Q: What does DD-r2SCAN give for Ga on Zn's site next to a vacancy of Zn in wurtzite ZnO in P63mc (in its lowest form at each charge) (remark: not checked against measurements)?
A: The transition level above valence band (+1/0) is 0.93 eV, the pressure coefficient of the transition level's height above the valence band (+1/0) is -22 meV/GPa and the pressure coefficient of the transition level's depth below the conduction band (+1/0) is 38 meV/GPa.

Q: What does rev-vdW-DF2 give for an ordered monolayer of the amine C18H39N (R-NH2 → RNH2*, R = octadecyl) on bare WC(0001), ending in W (Γ = 4.55 molecules nm⁻², 1/cell) (remark: not checked against measurements)?
A: The reaction energy per molecule (from the uncoated surface and the gas, negative if favourable) is -2.58 eV, the reaction energy per area (from the uncoated surface and the gas, negative if favourable) is -11.8 eV/nm² and the work function of the uncoated surface is 5.14 eV.

Q: What does r²SCAN give for fcc Cu with interstitial N at its Σ5 (210)[001] symmetric tilt grain boundary (one N atom per 0.14 nm² of GB area, tension normal to the GB at 0 K, lateral lattice parameters fixed, 30-site bicrystal, minimum width 3.6 Å, GB spacing 12 Å, strain relative to the length of the clean bicrystal) (remark: not fully relaxed)?
A: The radius of the largest void, to the nearest nucleus (at 36% strain) is 2.6 Å and the largest lateral slip between neighbouring atoms (at 36% strain) is 3.8 Å.

Q: What does HSE06 give for H interstitial in 4:1:1 (In:Sn:Zn) amorphous In-Sn-Zn oxide (simulation cell of 150 atoms, sample ID 2) (remark: a learned potential made the glass; not checked against measurements; the RPA puts such levels lower in energy)?
A: The transition level below conduction band (+1/-1, between each charge's most stable site, counting only the hydride at -1) is -1.29 eV and the transition level below conduction band (+1/-1, between each charge's most stable site) is -1.09 eV.

Task: estimate the RPBE//r2SCAN+rVV10 result for the removal of one surface atom as SiF4(g) on restructured a-SiO₂ with OH groups after adsorption of 5.5 HF molecules per nm² (surface unit cell of 1.45 nm²) (remark: not checked against measurements; a rebuilt layer, which a real surface needn't reach; an upper bound; one patch of a glass that a learned potential made).
Answer: removal energy (at the easiest site found, with any ligands taken from the surface) 1.30 eV

Q: What does r²SCAN give for a free-standing 0.6 nm diameter [110] nanowire of HfN in Fm-3m (8 atoms per repeat, as Hf4N4) (remark: magnetic here, unlike the bulk, perhaps spuriously; another spin state competes)?
A: The largest atomic magnetic moment is 0.51 μB, the lowest atomic magnetic moment (negative if opposed to the largest) is -0.46 μB and the net sum of the atomic magnetic moments (per 8-atom cell) is 0.47 μB.

Q: What does HSE06 on r2SCAN geometries give for an In atom (neighbours O at 2.03, 2.06, 2.11 and 2.13 Å; nearest metal Zn at 3.09 Å; 7.7 Å from the defect) at an O vacancy holding one H (charge 0; as H on metal; the missing O was bonded to 1 In and 2 Ga; nearest metals Ga at 1.7 Å, Ga at 1.7 Å, Zn at 2.9 Å, In at 3.4 Å and Zn at 3.5 Å) in non-crystalline InGaZnO₄ formed by cooling at 270 kelvin per picosecond (remark: a learned potential made the glass; this form is never the stable one in HSE06)?
A: The net s spin on the atom (in its PAW sphere) is 0.003 electrons, the net p spin on the atom (in its PAW sphere) is 0.002 electrons and the net d spin on the atom (in its PAW sphere) is 0.001 electrons.

Task: estimate the ωB97M-V/SMD//B3LYP-D4 result for the fourth transition state in the aqueous cleavage of the Si-N bond of Si(NH2)2(OH)-NHSiH3 (a cluster model of silicon nitride) by water (2 further explicit waters, in pure water, associative path; at this point: Si-N breaks).
Answer: Si-N Wiberg bond order (bond to the leaving group) 0.20, intrinsic atomic orbital charge on the central Si 1.78 e and intrinsic atomic orbital charge on the leaving N -0.97 e

Q: What does harmonic transition-state theory on r2SCAN+rVV10//rev-vdW-DF2 give for the reaction H2* → 2 H* on Al-terminated Al3Ta(110) precovered with 17.2 Al per nm² (1.4 nm² cell) (remark: the same calculation in rev-vdW-DF2 missed its lab check on clean surfaces' barriers; a stray imaginary mode, so a lower structure may lie near)?
A: The log10 of the forward rate constant in s⁻¹ (200 °C) is -1.6, the log10 of the forward rate constant in s⁻¹ (300 °C) is 0.3 and the log10 of the forward rate constant in s⁻¹ (400 °C) is 1.7.

Q: What does r2SCAN+rVV10 give for the band of the bend of CH bonded to two C and two Mo (mixed with the C-C stretch of CH bonded to two C and two Mo; the 6th highest in wavenumber of 7 such; 4 modes per cell) at the reacting site before the step C5H5* + H* → CpH (earlier: CpH dissociates at a bond to H) on uncovered (110) face of molybdenum (1.1 nm² supercell) (remark: such values missed their lab check in r2SCAN+rVV10)?
A: The harmonic wavenumber (intensity-weighted mean) is 899 cm-1.

Task: estimate the DD-PBE0 on HSE06 geometries result for a Si–Ge defect pair (Si(Y)–Ge(Y)) in cubic Y₂O₃ (charge +1, spin 1/2, on the Y site with 6 O at a mean 2.28 Å and the Y site with 6 O at a mean 2.28 Å, about C1 symmetry, nucleus: O with 1 Ge at 1.82 Å and 2 Y at 2.24 to 2.30 Å, 1.82 Å from the atom with the most spin) (remark: this charge is never the stable one).
Answer: isotropic ¹⁷O hyperfine coupling a -46.4 MHz, axial ¹⁷O hyperfine coupling b (A∥ = a + 2b) -15.4 MHz, quadrupole coupling eQVzz/h of ¹⁷O -5.56 MHz and net spin on the atom (in its Voronoi cell) 0.092 electrons

Q: What does rev-vdW-DF2 give for breakdown of CHCO already adsorbed on rhodium (100) into CH* and CO*?
A: The C-C distance in the transition state (breaking bond) is 1.59 Å, the magnitude of the transition state's imaginary frequency (rigid slab) is 186 cm-1, the net Bader charge on the adsorbate in the transition state is -0.52 e and the zero-point correction to the forward barrier is -0.05 eV.

Task: estimate the PBEsol on HSE06 geometries result for Ta on the Al site (Ta(Al)) in sapphire (Al₂O₃) (charge -3, spin 1/2, about C1 symmetry, nucleus: Al with 5 O at 1.82 to 2.10 Å, 2.52 Å from the atom with the most spin) (remark: this charge is never the stable one; the isotropic part lacks core polarization).
Answer: isotropic ²⁷Al hyperfine coupling a 92.0 MHz and axial ²⁷Al hyperfine coupling b (A∥ = a + 2b) 5.54 MHz

Q: What does r²SCAN give for B on Al's site next to Y on Al's site in wurtzite AlN in P63mc (charge -1, Cs symmetry, local vibrational mode: the 2nd highest of 3, mostly of atoms other than the defect's B, in a phonon gap) (remark: its lab check passed, but had no case like this)?
A: The isotope shift of the harmonic wavenumber (¹⁵N in place of ¹⁴N at an N 1.60 Å from the defect's B) is -7.2 cm-1.

Task: estimate the r²SCAN result for a Zn atom (bonded to 4 O at 1.93 to 2.03 Å) (the higher in coupling of 2 such) in non-crystalline In–Ga–Zn oxide with [In]:[Ga]:[Zn] = 2:1:2 (defect-free, melt-quenched sample 6) (remark: such values missed their lab check; a learned potential made the glass).
Answer: quadrupole coupling C_Q of ⁶⁷Zn 18.5 MHz and field-gradient asymmetry η 0.52

Task: estimate the transition-state theory on r2SCAN-D4//PBE0-D3(BJ) result for the gas-phase reaction Rh(iPr-amd)(CO)2 + H2 → RhH(CO)2 + HiPr-amd (iPr-amd: N,N'-diisopropylacetamidinato) (remark: not checked against measurements; the saddle lies below the separated products; oxidative addition wasn't searched).
Answer: log10 of the rate per molecule in s⁻¹ under 100 Pa of the co-reactant (200 °C) -4.8 and log10 of the rate per molecule in s⁻¹ under 100 Pa of the co-reactant (400 °C) -2.2

Q: What does r2SCAN+rVV10//rev-vdW-DF2 give for CH₃CH₂I adsorbed on the (111) face of iridium already covered with 1.9 cyclopentadienyl ligands per square nanometer (1.61 nm² surface supercell) (remark: the same calculation in rev-vdW-DF2 missed its lab check on clean surfaces; the layer has a lower arrangement that the search missed)?
A: The adsorption energy (negative if bound) is -1.12 eV.

Q: What does r²SCAN give for an O vacancy holding one H in amorphous In-Ge oxide (In:Ge = 5:1) (remark: a learned potential made the glass; not checked against measurements; leaves out levels buried in the valence band; some of its traps are shallow in r2SCAN, and may ionise in a larger cell)?
A: The standard deviation over sites of the filled Kohn-Sham defect level (charge -1) is 0.31 eV.

Task: estimate the HISS + one-dimensional multiphonon theory with HSE06 coupling result for an O–Pt defect pair (Oᵢ–Pt(Si)) in Si-I (spin-polarized, total moment 0 μB at charge state 0 and 1 μB at charge state -1) (remark: such values missed their lab check badly, and real capture can be far faster).
Answer: direct multiphonon capture cross-section at 300 K (electron capture at charge 0) 1e-16 cm²

Task: estimate the PBEsol ΔSCF on r2SCAN geometries result for a Nb–Mg defect pair (Nb(Ti)–Mg(Ti)) in antiferrodistortive SrTiO₃ (charge -1, atom: O with 1 Nb at 1.90 Å, 1 Mg at 2.01 Å and 4 Sr at 2.64 to 2.94 Å, 1.9 Å from the defect) (remark: such values missed their lab check).
Answer: core-level O 1s binding-energy shift (relative to the same site in the perfect crystal) 0.16 eV and core-level O 1s binding-energy shift (relative to the mean over O's sites in the perfect crystal) 0.15 eV

Q: What does transition-state theory on rev-vdW-DF2//r2SCAN+rVV10 give for the etch step (*N)(*O)2Si(OH) + H2O(g) → (*N)(*O)Si(OH)2 + *OH (H2O breaking the Si-O back bond, with a neighbouring group of the surface as the proton's relay) on amorphous Si₂N₂O surface with 1.7 NH₂/nm², 3.4 OH/nm² and 3.4 NH/nm² (Si site with initial Si-O bond lengths of 1.62, 1.63 and 1.63 Å and Si-N of 1.71 Å, cleavage of the 1.63 Å bond, 1.18 nm² surface cell) (remark: r2SCAN+rVV10 missed its lab check on barriers; a lower path may exist; its edge-sharing tetrahedra may be unusually reactive; one patch of a glass that a learned potential made; one site of one small amorphous model; the surface is metastable, as it has a lower form)?
A: The log10 of the rate of crossing the barrier in s⁻¹ (from the gas at 1 Torr, per free site, 250 °C) is -13.8, the log10 of the rate of crossing the barrier in s⁻¹ (from the gas at 1 Torr, per free site, 600 °C) is -7.5, the log10 of the rate constant of crossing the barrier in s⁻¹ (from the adsorbed state, 25 °C) is -28.7, the log10 of the rate constant of crossing the barrier in s⁻¹ (from the adsorbed state, 250 °C) is -10.9 and the log10 of the rate constant of crossing the barrier in s⁻¹ (from the adsorbed state, 600 °C) is -1.4.

Q: What does r2SCAN+rVV10 give for monoclinic (P21/c) HfO2 with Mg on 6.25% of the cation sites and compensating vacancies on 3.12% of the O sites (clamped to the polar phase's (001) plane at -2% biaxial strain, in its own lowest orientation, one quasi-random Hf30Mg2O62 cell)?
A: The effective coordination number of Mg is 5.7, the mean bond length of Mg is 2.084 Å, the effective coordination number of Hf is 6.5, the mean bond length of Hf is 2.101 Å, the effective coordination number of O is 3.4 and the mean bond length of O is 2.101 Å.

Q: What does LDA give for SrZrO₃ (perovskite, 8 f.u. cell, 1 Na in place of Sr, 1 F in place of O) (lowest-energy config. found, stress = 0, SG Pm, pseudocubic a ≤ b ≤ c, single domain, 0 K, const. strain) (remark: not checked against measurements; the cell is polar, so this may be a frozen ferroelectric's response)?
A: The permittivity between fields of ±1 MV/cm (along a) is 32.9, the polarization induced by 1 MV/cm (along a, in the stiffer sense) is 2.77 μC/cm², the energy density stored at 1 MV/cm (along a, in the stiffer sense) is 1.38 J/cm³, the polarization induced by 1 MV/cm (along a, in the softer sense) is 2.89 μC/cm² and the energy density stored at 1 MV/cm (along a, in the softer sense) is 1.46 J/cm³.

Task: estimate the r2SCAN-D4//ωB97X-D3(BJ) result for the post-reaction complex of the gas-phase protolysis Pt(CH₃O)F₅ + CH₃OH → Pt(CH₃O)₂F₄ + HF (on the triplet surface) (remark: not checked against measurements; a species has a lower, rearranged form; strong spin-orbit coupling is left out).
Answer: enthalpy at 298 K relative to the separated reactants -137.6 kJ/mol